Computed values

At the r2SCAN level, orthorhombic TlRh2O4 [Pmmn] shows an atomic volume of 14.9 Å³ per atom.
At the HSE06 level, monoclinic Cs7Ga9S16 [P2] shows a calculated direct band gap of 3.66 eV and a calculated band gap with SOC of 3.53 eV.
At the r2SCAN+rVV10 level, cubic Re3As7 [Im-3m] shows an E_f of -0.11 eV atom⁻¹. Experiment gives it a formation enthalpy of -22.8 kcal/mol (298 K).
According to HSE06, triclinic Ti16Ge8O47Te [P1] (spin-unpolarized) has a calculated bandgap of 3.25 eV.
At the r2SCAN+rVV10 level, a (211)-oriented cubic AcO surface [F-43m] (remark: may be polar) shows a surface energy of 0.45 J/m^2.
According to r2SCAN+rVV10, monoclinic Cs2TiSi2Te6 [C2/m] has a magnetic moment of 0.00 μB per atom.
According to r2SCAN, SrCu2GeS4 [P3121] has a calculated bandgap of 1.53 eV. In the lab, SrCu2GeS4 (trigonal) shows a band gap of 2.8 eV.
According to r2SCAN+rVV10, trigonal Sr3Bi4Sb2O18 [P321] has a shear modulus of 42 GPa and a Young's modulus E of 110 GPa.
According to r2SCAN, a (10-14)-oriented rhombohedral Ag8WSb7Te16 surface [R-3m] (slab: large) has an Ead of H using r²SCAN of -0.20 eV, an Ead of Cl using r²SCAN of -1.06 eV and an E_ads(H) − E_ads(Cl) (r2SCAN) of 0.86 eV.
According to r2SCAN, NbIr8 [I4/mmm] has an E_f of -0.25 eV atom⁻¹.
According to r2SCAN+rVV10, Ge3SeS2 [Pnma] has a calculated bandgap of 1.21 eV.
According to the study of a defect (r2SCAN, along one configuration coordinate), Zn substituting for In (ZnIn) in tetragonal In2S3 (indium sulfide) [I4_1/amd] has a total Huang-Rhys (HR) factor of the defect centre of 28.2 and a width of the acceptor-related luminescence band at room temperature of 0.46 eV.
At the r2SCAN+U level, Li2Ni3FeSc2O8 [C2] shows an atomic volume of 9.5 Å³ per atom.
According to r2SCAN+rVV10, monoclinic K2Na2TlHg2VS8 [P2] has a bulk elastic modulus of 23 GPa.
According to HSE06, orthorhombic Mg2CdTeSe2 [Pmn2_1] has a calculated bandgap of 1.94 eV.
At the r2SCAN+rVV10 level, a (310)-oriented cubic Zr3TiO surface [Pm-3m] shows a surface energy of 2.10 J/m^2.